Relaxed structures from a DFT study of interstitial C near the interface of Al2O3 on 4H-SiC(0001)

They can include metastable forms and reference structures, such as a clean host or a free molecule. Learned potentials proposed many of the starting structures, and made any amorphous part.

A periodic cell (Al50C76H4O81Si75, charge +1, net moment 1 μB), relaxed in r2SCAN:
286
Lattice="11.0974 0 0 -0.4268 11.0892 0 0.2194 0.2714 24.2736" pbc="T T T"
C 8.168 0.794 0.117
C 10.313 3.074 0.211
C 7.305 3.742 0.21
C 4.272 4.433 0.167
C 6.475 6.652 0.219
C 0.428 8.203 0.196
C 5.577 9.625 0.172
C 0.046 0.086 0.285
C 5.168 1.514 0.3
C 3.42 7.505 0.264
C 8.666 8.911 0.254
C 2.578 10.471 0.275
C 2.202 2.331 0.362
C 1.28 5.228 0.363
C 9.449 5.975 0.416
Si 6.476 0.262 0.793
Si 8.596 2.517 0.784
Si 5.6 3.267 0.831
Si 4.731 6.183 0.753
Si 1.693 7.009 0.848
Si 6.881 8.397 0.78
Si 8.989 10.68 0.845
Si 0.446 1.838 0.867
Si 7.721 5.445 0.893
Si 3.915 9.201 0.885
Si 0.863 9.893 0.869
Si 3.486 1.069 0.963
Si 2.627 4.049 0.986
Si 10.693 4.735 1.038
Si 9.904 7.694 0.973
C 6.462 0.296 2.717
C 8.592 2.52 2.721
C 5.597 3.268 2.74
C 4.73 6.224 2.695
C 6.897 8.438 2.703
C 9.013 10.669 2.743
C 3.472 1.061 2.805
C 0.479 1.809 2.761
C 2.61 4.023 2.833
C 7.725 5.469 2.78
C 1.742 6.964 2.757
C 9.871 7.705 2.828
C 3.885 9.201 2.76
C 0.907 9.928 2.76
C 10.707 4.739 2.87
Si 5.179 7.946 3.345
Si 1.752 0.572 3.379
Si 9.861 1.302 3.382
Si 6.885 2.027 3.355
Si 3.908 2.791 3.417
Si 0.902 3.514 3.444
Si 8.988 4.233 3.423
Si 6.011 4.995 3.376
Si 3.043 5.756 3.392
Si 0.051 6.476 3.437
Si 8.148 7.202 3.388
Si 2.182 8.69 3.382
Si 10.288 9.443 3.392
Si 7.309 10.161 3.366
Si 4.337 10.909 3.395
C 1.763 0.591 5.256
C 9.866 1.301 5.291
C 6.878 2.031 5.269
C 3.902 2.785 5.302
C 0.906 3.52 5.325
C 9.002 4.246 5.315
C 6.015 4.999 5.281
C 3.046 5.74 5.285
C 0.05 6.473 5.316
C 8.145 7.21 5.282
C 5.174 7.949 5.264
C 2.185 8.691 5.275
C 10.293 9.444 5.278
C 7.307 10.162 5.273
C 4.322 10.906 5.288
Si 0.915 9.964 5.841
Si 6.456 0.305 5.903
Si 3.471 1.059 5.899
Si 0.477 1.794 5.917
Si 8.575 2.521 5.92
Si 5.611 3.274 5.908
Si 2.619 4.015 5.922
Si 10.713 4.747 5.936
Si 7.722 5.487 5.914
Si 4.746 6.232 5.915
Si 1.768 6.957 5.895
Si 9.849 7.71 5.881
Si 6.876 8.444 5.911
Si 3.893 9.177 5.905
Si 9.009 10.662 5.911
C 0.93 9.994 7.691
C 6.448 0.298 7.794
C 3.475 1.063 7.787
C 0.482 1.796 7.809
C 8.572 2.519 7.816
C 5.615 3.278 7.801
C 2.618 4.014 7.814
C 10.714 4.747 7.832
C 7.733 5.495 7.803
C 4.738 6.231 7.815
C 1.759 6.949 7.786
C 9.859 7.713 7.766
C 6.878 8.441 7.811
C 3.885 9.173 7.813
C 9.011 10.655 7.814
Si 0.497 8.268 8.169
Si 8.142 0.786 8.439
Si 5.185 1.549 8.413
Si 2.198 2.284 8.43
Si 10.28 3.01 8.432
Si 4.328 4.499 8.436
Si 9.436 5.999 8.437
Si 6.451 6.715 8.445
Si 5.594 9.664 8.45
Si 2.621 10.435 8.407
Si 10.728 11.155 8.406
Si 7.313 3.78 8.45
Si 1.328 5.227 8.45
Si 3.444 7.451 8.456
Si 8.59 8.923 8.456
C 0.566 8.53 9.927
C 8.123 0.761 10.339
C 5.192 1.552 10.29
C 2.209 2.257 10.344
C 10.26 2.984 10.32
C 4.33 4.477 10.341
C 9.416 5.962 10.321
C 6.449 6.705 10.329
C 2.645 10.452 10.329
C 10.72 11.158 10.319
C 7.316 3.779 10.375
C 1.33 5.125 10.371
C 3.42 7.421 10.383
C 8.578 8.904 10.368
C 5.566 9.65 10.356
Si 0.478 1.794 10.905
Si 8.55 2.485 10.908
Si 5.623 3.256 10.935
C 0.345 7.677 10.909
Si 0.963 10.054 10.949
Si 8.999 10.642 10.932
Si 6.405 0.286 10.98
Si 3.518 1.076 10.954
Si 2.649 3.944 10.968
Si 10.666 4.701 10.954
Si 7.723 5.515 11.043
Si 4.77 6.204 10.954
Si 6.824 8.423 11.01
Si 3.863 9.157 10.971
Si 1.875 6.69 11.149
Si 9.636 7.597 11.191
H 0.521 1.738 12.379
H 4.761 6.175 12.443
O 10.535 4.704 12.537
O 0.923 9.546 12.511
O 6.188 0.339 12.611
O 3.637 1.133 12.631
O 8.445 2.416 12.57
O 5.613 3.177 12.606
O 2.79 3.959 12.648
O 6.793 8.309 12.612
O 3.753 9.254 12.619
O 9.065 10.715 12.566
O 7.895 5.745 12.661
O 1.995 6.684 12.775
O 9.553 7.861 12.808
Al 4.264 10.821 13.488
Al 4.011 2.877 13.579
Al 7.934 7.451 13.64
Al 9.377 4.098 13.711
Al 2.022 8.484 13.746
Al 9.567 1.057 13.755
Al 6.91 2.351 13.764
Al 10.045 9.425 13.81
Al 2.609 5.417 14.017
O 10.357 2.622 14.131
O 10.504 11.119 14.389
O 7.969 1.027 14.619
O 5.139 1.919 14.639
O 7.749 3.771 14.59
O 2.684 10.144 14.601
O 8.528 9.006 14.696
O 3.968 4.391 14.754
O 2.917 7.137 14.814
O 0.418 8.734 14.779
O 2.057 1.718 14.877
Al 1.103 11.104 14.914
O 1.282 4.571 14.997
Al 0.722 2.83 15.078
O 9.768 5.224 15.082
O 5.158 10.427 15.129
O 7.582 6.813 15.293
Al 7.928 5.124 15.762
Al 6.691 11.159 15.784
Al 0.14 5.51 16.011
Al 3.825 9.615 16.082
Al 4.748 1.397 16.269
Al 8.095 8.404 16.302
Al 4.462 4.416 16.45
O 10.955 2.406 16.631
Al 2.846 7.19 16.56
Al 0.361 8.625 16.636
O 0.573 10.713 16.628
O 0.978 6.904 16.668
O 6.257 4.384 16.762
O 6.409 1.385 16.893
O 4.523 8.028 16.889
O 2.298 8.914 16.861
O 7.333 10.027 16.957
O 3.471 11.134 17.013
O 4.068 2.796 17.152
O 9.687 8.472 17.16
O 8.888 5.073 17.339
O 3.264 5.544 17.292
Al 0.228 0.984 17.605
Al 6.854 2.941 17.713
O 0.35 4.71 17.659
Al 10.039 3.582 17.761
O 7.276 7.452 17.757
Al 1.917 10.474 17.859
O 8.537 2.632 18.102
Al 5.617 7.793 18.267
O 1.859 1.131 18.373
Al 1.882 5.181 18.436
Al 8.636 6.481 18.384
Al 3.292 2.141 18.599
O 0.569 9.078 18.616
O 9.655 11.22 18.557
Al 7.1 10.329 18.727
O 5.533 9.493 18.936
Al 9.889 9.097 18.995
O 10.66 2.588 19.209
O 2.391 3.577 19.222
Al 9.149 1.464 19.411
O 6.156 3.466 19.361
O 9.817 7.251 19.431
O 2.673 10.032 19.361
O 4.605 1.196 19.477
O 5.346 6.462 19.543
O 7.362 0.836 19.569
O 8.175 9.307 19.628
O 1.692 6.458 19.687
Al 4.289 10.479 19.693
O 8.125 5.512 19.782
Al 1.775 8.436 19.833
Al 6.463 5.12 19.96
Al 1.02 2.844 20.116
Al 5.924 2.052 20.462
O 3.39 8.159 20.587
Al 9.43 6.294 20.933
O 10.203 9.71 20.944
O 1.522 1.37 21.034
Al 4.409 6.912 21.088
O 9.621 1.179 21.201
O 0.662 4.192 21.172
Al 1.497 5.823 21.43
Al 8.514 9.192 21.417
Al 11.157 0.27 21.483
O 1.364 9.093 21.517
O 4.507 10.351 21.452
O 4.426 2.564 21.599
O 3.41 5.481 21.604
O 11.019 6.853 21.738
O 8.281 7.403 21.721
O 7.206 2.35 21.796
O 6.436 5.151 21.794
O 5.73 7.897 21.857
O 9.245 4.697 22.016
Al 3.02 9.345 22.039
O 7.271 10.376 21.967
Al 2.987 1.448 22.119
Al 8.263 0.956 22.381
Al 7.655 3.965 22.521
Al -0.008 8.53 22.525
Al 5.757 9.615 22.483
Al 3.939 4.073 22.608
Al 6.88 6.794 22.569
Al 10.837 4.2 22.726
O 2.741 10.967 23.027
O 0.383 0.364 23.135
O 3.51 8.032 23.105
O 9.367 9.161 23.114
O 2.598 2.829 23.161
O 1.22 5.253 23.211
H 5.37 1.779 23.48
H 9.719 6.292 23.602

A periodic cell (Al50C76H4O81Si75, charge +2), relaxed in r2SCAN:
286
Lattice="11.0974 0 0 -0.4268 11.0892 0 0.2194 0.2714 24.2736" pbc="T T T"
C 8.175 0.768 0.117
C 10.321 3.047 0.206
C 7.311 3.718 0.207
C 4.279 4.41 0.164
C 6.48 6.628 0.218
C 0.433 8.178 0.202
C 5.583 9.6 0.175
C 0.052 0.056 0.287
C 5.17 1.484 0.303
C 3.424 7.481 0.259
C 8.672 8.884 0.253
C 2.582 10.446 0.281
C 2.211 2.306 0.365
C 1.287 5.203 0.361
C 9.454 5.949 0.418
Si 4.734 6.16 0.747
Si 6.482 0.235 0.792
Si 8.602 2.489 0.776
Si 5.604 3.238 0.822
Si 1.699 6.984 0.848
Si 6.886 8.371 0.779
Si 8.994 10.652 0.846
Si 0.454 1.806 0.862
Si 7.725 5.42 0.887
Si 3.919 9.175 0.886
Si 0.868 9.864 0.876
Si 3.488 1.041 0.97
Si 2.637 4.025 0.984
Si 10.7 4.707 1.032
Si 9.909 7.668 0.974
C 6.465 0.263 2.719
C 8.595 2.485 2.715
C 5.598 3.232 2.736
C 4.728 6.194 2.695
C 6.9 8.407 2.707
C 3.469 1.023 2.818
C 0.487 1.763 2.762
C 2.618 3.992 2.833
C 7.725 5.439 2.779
C 1.746 6.933 2.763
C 9.876 7.673 2.834
C 3.885 9.168 2.767
C 0.909 9.888 2.772
C 9.017 10.633 2.752
C 10.715 4.704 2.869
Si 6.887 1.994 3.348
Si 5.181 7.914 3.344
Si 1.753 0.519 3.401
Si 9.865 1.268 3.377
Si 3.91 2.753 3.415
Si 0.914 3.468 3.424
Si 8.99 4.196 3.402
Si 6.005 4.96 3.359
Si 3.041 5.726 3.398
Si 0.057 6.445 3.435
Si 8.153 7.172 3.385
Si 2.183 8.655 3.397
Si 10.294 9.407 3.403
Si 7.311 10.128 3.366
Si 4.34 10.874 3.397
C 1.758 0.51 5.298
C 9.867 1.265 5.29
C 6.879 1.994 5.269
C 3.9 2.737 5.306
C 0.925 3.454 5.299
C 9.001 4.206 5.296
C 5.999 4.957 5.264
C 3.036 5.707 5.304
C 0.054 6.434 5.321
C 8.151 7.176 5.289
C 5.175 7.913 5.268
C 2.185 8.648 5.3
C 10.294 9.403 5.304
C 7.307 10.126 5.278
C 4.324 10.868 5.293
Si 6.455 0.269 5.902
Si 3.468 1.008 5.909
Si 0.483 1.736 5.913
Si 8.575 2.486 5.908
Si 5.606 3.23 5.901
Si 2.624 3.971 5.914
Si 10.74 4.68 5.861
Si 7.701 5.443 5.857
Si 4.742 6.197 5.909
Si 1.759 6.931 5.932
Si 9.862 7.678 5.895
Si 6.874 8.409 5.909
Si 3.896 9.143 5.91
Si 0.909 9.877 5.922
Si 9.007 10.63 5.91
C 10.757 4.654 7.74
C 6.445 0.266 7.799
C 3.465 1.008 7.8
C 0.491 1.728 7.808
C 8.571 2.49 7.819
C 5.605 3.236 7.803
C 2.62 3.965 7.81
C 7.697 5.441 7.754
C 4.743 6.195 7.816
C 1.749 6.919 7.838
C 9.853 7.653 7.815
C 6.873 8.408 7.822
C 3.888 9.142 7.814
C 0.904 9.86 7.82
C 9.008 10.626 7.809
Si 9.44 5.875 8.148
Si 8.134 0.761 8.435
Si 5.173 1.507 8.418
Si 2.2 2.239 8.433
Si 10.296 2.936 8.406
Si 7.295 3.74 8.437
Si 4.324 4.464 8.432
Si 1.34 5.184 8.424
Si 6.447 6.685 8.437
Si 8.575 8.91 8.448
Si 2.613 10.38 8.442
Si 10.728 11.092 8.429
Si 3.457 7.425 8.453
Si 0.462 8.142 8.462
Si 5.588 9.637 8.457
C 9.47 5.501 9.972
C 8.096 0.793 10.337
C 5.174 1.53 10.294
C 10.289 2.866 10.316
C 4.32 4.47 10.337
C 2.625 10.408 10.347
C 10.735 11.073 10.323
C 2.209 2.252 10.35
C 7.3 3.787 10.388
C 1.321 5.171 10.352
C 6.434 6.708 10.352
C 3.421 7.427 10.361
C 0.472 8.165 10.387
C 8.545 9.003 10.352
C 5.572 9.639 10.368
C 9.342 6.437 10.776
Si 0.519 1.68 10.912
Si 8.538 2.487 10.926
Si 8.986 10.73 10.941
Si 6.391 0.279 10.992
Si 3.498 1.041 10.964
Si 5.577 3.225 10.96
Si 2.637 3.966 10.962
Si 10.829 4.478 10.964
Si 4.706 6.206 10.952
Si 1.726 6.898 11.005
Si 6.848 8.441 11.02
Si 3.869 9.15 10.98
Si 0.953 9.893 10.975
Si 7.513 5.474 11.173
Si 9.899 8.088 11.187
H 0.543 1.676 12.386
H 4.715 6.177 12.444
O 10.492 4.74 12.473
O 6.18 0.322 12.615
O 3.624 1.122 12.633
O 8.42 2.471 12.577
O 5.568 3.183 12.619
O 2.73 4.005 12.638
O 6.898 8.303 12.615
O 3.756 9.243 12.629
O 0.936 9.708 12.608
O 9.076 10.825 12.572
O 7.963 5.708 12.71
O 1.808 6.857 12.658
O 9.748 8.09 12.804
Al 4.267 10.821 13.509
Al 3.857 2.827 13.659
Al 9.334 4.171 13.697
Al 8.083 7.601 13.681
Al 2.008 8.54 13.717
Al 9.56 1.147 13.77
Al 6.863 2.409 13.797
Al 10.15 9.573 13.864
Al 2.555 5.469 13.956
O 10.351 2.716 14.101
O 10.962 0.172 14.421
O 7.962 1.091 14.622
O 7.727 3.827 14.6
O 2.738 10.21 14.612
O 5.117 1.938 14.652
O 3.908 4.41 14.744
O 2.879 7.146 14.736
O 8.614 9.085 14.712
O 2.127 1.841 14.77
O 0.463 8.85 14.828
O 1.241 4.637 14.949
Al 1.162 11.183 14.902
Al 0.725 2.893 15.044
O 9.753 5.318 15.031
O 5.199 10.448 15.14
O 7.628 6.902 15.275
Al 7.92 5.197 15.759
Al 6.712 11.206 15.795
Al 0.119 5.566 15.999
Al 3.863 9.65 16.097
Al 4.78 1.434 16.297
Al 8.128 8.466 16.319
Al 4.454 4.454 16.427
Al 2.849 7.216 16.505
O 10.992 2.443 16.598
O 0.983 6.949 16.638
O 0.639 10.815 16.625
Al 0.393 8.674 16.662
O 6.261 4.444 16.755
O 4.544 8.033 16.844
O 6.442 1.439 16.895
O 2.331 8.946 16.857
O 7.361 10.07 16.958
O 3.508 11.168 17.028
O 4.09 2.836 17.157
O 9.712 8.518 17.168
O 8.918 5.117 17.308
O 3.261 5.583 17.266
Al 0.263 1.053 17.635
O 0.364 4.75 17.639
Al 6.88 2.999 17.71
Al 10.066 3.611 17.746
O 7.294 7.48 17.744
Al 1.951 10.523 17.865
O 8.563 2.677 18.109
Al 5.624 7.801 18.244
O 1.901 1.183 18.403
Al 1.897 5.212 18.427
Al 8.656 6.512 18.381
Al 3.336 2.187 18.619
O 0.591 9.111 18.602
O 9.689 11.236 18.554
Al 7.109 10.342 18.732
O 5.538 9.507 18.914
Al 9.908 9.136 19.002
O 10.715 2.573 19.159
O 2.417 3.618 19.225
Al 9.17 1.476 19.402
O 6.172 3.485 19.357
O 9.835 7.275 19.432
O 2.683 10.059 19.371
O 4.638 1.209 19.474
O 5.36 6.476 19.53
O 7.388 0.852 19.562
O 8.186 9.322 19.624
O 1.698 6.478 19.686
Al 4.304 10.489 19.699
O 8.145 5.52 19.762
Al 1.791 8.45 19.826
Al 6.481 5.139 19.955
Al 1.056 2.844 20.105
Al 5.949 2.064 20.456
O 3.41 8.173 20.575
Al 9.444 6.298 20.928
O 10.212 9.72 20.939
O 1.535 1.375 21.047
Al 4.416 6.916 21.079
O 9.641 1.202 21.196
O 0.665 4.188 21.158
Al 1.501 5.822 21.426
Al 8.526 9.189 21.414
Al 11.17 0.277 21.482
O 1.373 9.082 21.515
O 4.52 10.357 21.458
O 4.435 2.565 21.595
O 3.417 5.484 21.6
O 11.026 6.846 21.743
O 8.284 7.4 21.709
O 7.218 2.348 21.795
O 6.451 5.153 21.786
O 5.735 7.896 21.86
O 9.253 4.692 22.011
Al 3.03 9.338 22.039
O 7.285 10.375 21.964
Al 3.008 1.436 22.122
Al 8.279 0.955 22.375
Al 7.664 3.963 22.517
Al 0.004 8.523 22.529
Al 5.77 9.614 22.483
Al 3.94 4.069 22.602
Al 6.887 6.792 22.564
Al 10.845 4.183 22.715
O 2.745 10.953 23.035
O 0.378 0.311 23.138
O 3.508 8.016 23.102
O 9.373 9.136 23.114
O 2.611 2.81 23.167
O 1.229 5.232 23.207
H 5.365 1.745 23.482
H 9.726 6.27 23.604

A periodic cell (Al50C76H4O81Si75, charge +2), relaxed in r2SCAN:
286
Lattice="11.0974 0 0 -0.4268 11.0892 0 0.2194 0.2714 24.2736" pbc="T T T"
C 8.154 0.777 0.119
C 10.303 3.059 0.211
C 7.291 3.726 0.208
C 4.258 4.418 0.171
C 6.463 6.635 0.219
C 0.416 8.187 0.204
C 5.565 9.608 0.177
C 0.035 0.067 0.292
C 5.149 1.494 0.307
C 3.407 7.489 0.273
C 8.655 8.893 0.251
C 2.566 10.454 0.283
C 2.192 2.315 0.37
C 1.27 5.215 0.377
C 9.435 5.957 0.421
Si 6.46 0.245 0.793
Si 8.582 2.5 0.78
Si 5.582 3.248 0.829
Si 4.715 6.167 0.753
Si 6.867 8.378 0.78
Si 8.974 10.661 0.845
Si 0.434 1.819 0.87
Si 7.705 5.427 0.893
Si 1.679 6.995 0.86
Si 3.899 9.184 0.892
Si 0.85 9.874 0.879
Si 3.466 1.049 0.976
Si 2.613 4.033 0.995
Si 10.679 4.718 1.043
Si 9.89 7.677 0.975
C 6.437 0.274 2.72
C 8.57 2.499 2.721
C 5.571 3.243 2.743
C 4.702 6.201 2.7
C 6.874 8.415 2.706
C 8.99 10.644 2.748
C 3.441 1.033 2.822
C 0.461 1.78 2.772
C 2.585 3.999 2.844
C 7.7 5.447 2.784
C 1.718 6.943 2.772
C 9.849 7.683 2.835
C 3.858 9.179 2.771
C 0.884 9.9 2.774
C 10.685 4.716 2.879
Si 5.151 7.923 3.343
Si 1.724 0.533 3.407
Si 9.838 1.279 3.379
Si 6.861 2.003 3.351
Si 3.879 2.763 3.421
Si 0.877 3.486 3.45
Si 8.964 4.21 3.419
Si 5.982 4.971 3.369
Si 3.011 5.734 3.402
Si 0.027 6.453 3.447
Si 8.126 7.181 3.388
Si 2.154 8.665 3.401
Si 10.267 9.42 3.4
Si 7.283 10.139 3.361
Si 4.312 10.885 3.401
C 1.722 0.528 5.305
C 9.836 1.277 5.288
C 6.849 2.004 5.271
C 3.86 2.748 5.309
C 0.872 3.483 5.336
C 8.969 4.222 5.319
C 5.975 4.969 5.277
C 2.999 5.713 5.304
C 0.015 6.447 5.333
C 8.116 7.187 5.288
C 5.136 7.921 5.263
C 2.149 8.657 5.303
C 10.261 9.42 5.292
C 7.272 10.137 5.272
C 4.29 10.879 5.296
Si 6.422 0.278 5.9
Si 3.431 1.019 5.915
Si 0.444 1.755 5.929
Si 8.549 2.494 5.911
Si 5.569 3.238 5.893
Si 2.582 3.981 5.928
Si 10.683 4.716 5.932
Si 7.68 5.462 5.89
Si 4.702 6.203 5.901
Si 1.721 6.934 5.935
Si 9.825 7.698 5.892
Si 6.835 8.418 5.894
Si 3.858 9.151 5.908
Si 0.872 9.89 5.917
Si 8.973 10.642 5.899
C 6.41 0.272 7.798
C 3.425 1.013 7.808
C 0.445 1.751 7.827
C 8.549 2.494 7.816
C 5.563 3.236 7.784
C 2.576 3.969 7.826
C 10.68 4.717 7.848
C 7.679 5.465 7.798
C 4.686 6.197 7.801
C 1.706 6.916 7.837
C 9.815 7.708 7.777
C 6.822 8.416 7.8
C 3.844 9.146 7.813
C 0.868 9.874 7.813
C 8.965 10.643 7.796
Si 9.404 5.992 8.34
Si 8.102 0.77 8.432
Si 5.135 1.508 8.414
Si 2.159 2.241 8.449
Si 10.26 2.979 8.449
Si 7.26 3.725 8.393
Si 4.288 4.462 8.423
Si 6.376 6.699 8.403
Si 3.405 7.427 8.447
Si 0.423 8.149 8.432
Si 8.522 8.929 8.411
Si 5.543 9.642 8.446
Si 2.569 10.383 8.443
Si 10.683 11.101 8.42
Si 1.298 5.186 8.471
C 9.126 6.184 10.181
C 8.076 0.783 10.341
C 5.135 1.512 10.292
C 10.278 2.909 10.348
C 7.264 3.738 10.308
C 4.317 4.449 10.325
C 6.276 6.72 10.335
C 0.392 8.104 10.347
C 8.472 8.978 10.311
C 10.685 11.049 10.308
C 2.174 2.233 10.378
C 1.364 5.145 10.392
C 3.354 7.425 10.351
C 5.522 9.631 10.36
C 2.559 10.382 10.358
Si 7.512 5.495 10.753
Si 0.471 1.65 10.923
Si 8.54 2.483 10.916
Si 5.575 3.208 10.931
Si 0.869 9.831 10.943
Si 8.949 10.682 10.927
Si 6.362 0.267 10.976
Si 3.461 1.015 10.974
Si 2.668 3.941 10.973
Si 4.615 6.194 10.952
Si 1.684 6.882 11.002
Si 9.765 7.882 10.976
Si 6.787 8.416 10.981
Si 3.817 9.133 10.965
Si 11.034 4.371 11.235
C 9.606 5.469 11.242
O 8.655 5.289 12.205
H 0.473 1.59 12.397
H 4.631 6.168 12.443
O 6.167 0.269 12.598
O 3.627 1.097 12.644
O 8.479 2.462 12.573
O 5.607 3.16 12.596
O 2.813 3.99 12.648
O 9.654 7.935 12.642
O 6.864 8.185 12.582
O 3.72 9.203 12.621
O 0.848 9.604 12.582
O 9.075 10.729 12.561
O 1.777 6.843 12.658
O -0.02 4.146 12.8
Al 4.257 10.782 13.49
Al 3.933 2.83 13.645
Al 9.489 3.958 13.713
Al 8.122 7.865 13.696
Al 2.021 8.456 13.707
Al 10.324 9.489 13.72
Al 9.583 0.975 13.824
Al 6.91 2.415 13.775
Al 2.582 5.405 13.982
O 10.275 2.499 14.361
O 10.641 11.154 14.352
O 7.761 3.888 14.492
O 7.942 1.049 14.595
O 2.728 10.174 14.594
O 5.163 1.934 14.653
O 2.909 7.089 14.732
O 8.737 9.18 14.696
O 2.163 1.832 14.803
O 3.965 4.389 14.753
O 0.479 8.682 14.793
Al 1.222 11.203 14.915
O 9.842 5.235 14.973
Al 0.753 2.866 15.082
O 1.323 4.592 15.061
O 5.205 10.403 15.112
O 7.752 6.935 15.167
Al 8.048 5.219 15.667
Al 6.681 11.206 15.79
Al 0.153 5.532 16.034
Al 3.873 9.628 16.079
Al 4.774 1.446 16.295
Al 8.201 8.507 16.309
Al 4.487 4.441 16.441
Al 2.879 7.184 16.503
Al 0.428 8.639 16.637
O 0.658 10.771 16.607
O 11.097 2.447 16.69
O 6.29 4.42 16.739
O 1.021 6.916 16.672
O 4.569 8.02 16.827
O 2.35 8.918 16.835
O 6.439 1.424 16.898
O 7.391 10.077 16.929
O 3.514 11.153 16.993
O 4.091 2.829 17.172
O 8.979 5.149 17.249
O 9.757 8.514 17.162
O 3.299 5.569 17.289
Al 0.3 1.004 17.639
Al 6.896 2.994 17.703
O 0.371 4.758 17.696
O 7.33 7.48 17.677
Al 10.106 3.598 17.779
Al 1.974 10.487 17.857
O 8.584 2.684 18.086
Al 5.662 7.801 18.216
O 1.923 1.132 18.41
Al 1.921 5.209 18.444
Al 8.685 6.513 18.351
Al 3.333 2.17 18.631
O 0.62 9.108 18.602
O 9.707 11.237 18.559
Al 7.137 10.35 18.715
O 5.569 9.505 18.893
Al 9.94 9.128 19.011
O 10.693 2.596 19.229
O 2.417 3.598 19.237
O 2.73 10.02 19.344
Al 9.182 1.483 19.408
O 6.185 3.483 19.352
O 9.849 7.275 19.421
O 7.409 0.854 19.544
O 4.65 1.198 19.473
O 5.394 6.485 19.512
O 8.204 9.315 19.605
O 8.168 5.512 19.722
O 1.716 6.478 19.697
Al 4.334 10.479 19.697
Al 1.813 8.439 19.829
Al 6.505 5.139 19.94
Al 1.051 2.859 20.136
Al 5.941 2.073 20.459
O 3.419 8.162 20.595
Al 9.45 6.298 20.916
O 10.216 9.714 20.941
O 1.532 1.375 21.052
Al 4.438 6.904 21.063
O 9.632 1.184 21.206
O 0.675 4.207 21.178
Al 1.51 5.836 21.44
Al 8.522 9.188 21.406
Al 11.166 0.277 21.488
O 1.379 9.088 21.509
O 4.523 10.352 21.456
O 4.425 2.568 21.594
O 3.428 5.484 21.598
O 11.026 6.853 21.741
O 8.282 7.397 21.691
O 7.213 2.348 21.792
O 6.463 5.159 21.769
O 5.736 7.893 21.861
O 9.249 4.697 22.005
Al 3.034 9.335 22.045
O 7.277 10.371 21.956
Al 3.002 1.437 22.13
Al 8.267 0.95 22.378
Al 7.661 3.964 22.517
Al 0.002 8.532 22.525
Al 5.766 9.609 22.488
Al 3.928 4.07 22.61
Al 6.891 6.792 22.565
Al 10.839 4.204 22.726
O 2.747 10.954 23.037
O 0.379 0.318 23.143
O 3.5 8.022 23.117
O 9.359 9.138 23.11
O 2.601 2.813 23.171
O 1.226 5.248 23.22
H 5.344 1.756 23.486
H 9.707 6.277 23.607
